First-principles data

Formula, Case, Theory, Work function Φ [eV]
gamma′-AlPt3 (311) surface, 4.7 Å thick film, r²SCAN, 5.2
BiNiSe, "(001)-oriented film, thickness ~9 Å, In replacing the outermost Bi atoms", GGA-PBEsol, 4.3